Computed values

crystal  symmetry  functional  m_h* (harmonic average over directions) [m₀]  G_VRH [GPa]  aggregate Young's modulus Y (VRH) [GPa]  elastic stiffness constant C11 [GPa]  elastic stiffness constant C12 [GPa]  elastic stiffness constant C13 [GPa]
YAgSe2  P-421m  DFT (PBEsol)  0.495  28.51  73.47  92.41  43.04  43.91